Ta2WSiC4 in P3m1, trigonal, ε_biax = +0.8% in the (0001) plane by HSE06 → electronic DOS in a window of about ±0.2 eV centered on the Fermi energy 0.367 states/eV per atom, energy relative to the unstrained structure 1.668 meV/atom, average in-plane normal stress (+ tensile, − compressive) 2.697 GPa
HgInSe in P-6m2, hexagonal, keeping the HgAlSe lattice by TPSS → electronic DOS in a window of about ±0.2 eV centered on the Fermi energy 0.163 states/eV per atom
Pt2B in P63/mmc by AM05 → electronic DOS in a window of about ±0.2 eV centered on the Fermi energy 0.574 states/eV per atom
MnIr8 in I4/mmm by PBEsol → electronic DOS in a window of about ±0.2 eV centered on the Fermi energy 0.818 states/eV per atom, electron spin polarization in an energy window around E_F 3.53 %, arithmetic mean of the Voigt and Reuss shear moduli 232.7 GPa, Young's modulus (Voigt–Reuss–Hill average) 573.3 GPa, c11 694.8 GPa, c12 139.5 GPa
AgIr2Cu in P4/mmm, tetragonal, keeping the RuIr2Cu lattice by PBEsol+SOC → electronic DOS in a window of about ±0.2 eV centered on the Fermi energy 1.472 states/eV per atom, average electron speed at the Fermi level 2.835 10⁵ m/s
Ir2C in Pnnm, orthorhombic by rMS-RPBEl → electronic DOS in a window of about ±0.2 eV centered on the Fermi energy 0.494 states/eV per atom
V5Ru in Cmmm, orthorhombic, ε_biax = -0.75% in the (100) plane by HISS+SOC → electronic DOS in a window of about ±0.2 eV centered on the Fermi energy 0.567 states/eV per atom, energy relative to the unstrained structure 1.779 meV/atom, average in-plane normal stress (+ tensile, − compressive) -3.138 GPa
MgZrNi4 in F-43m, cubic by HSE06 → electronic DOS in a window of about ±0.2 eV centered on the Fermi energy 0.420 states/eV per atom, arithmetic mean of the Voigt and Reuss shear moduli 70.04 GPa, Young's modulus (Voigt–Reuss–Hill average) 183.6 GPa, c11 230.8 GPa, c12 127.3 GPa, c44 85.79 GPa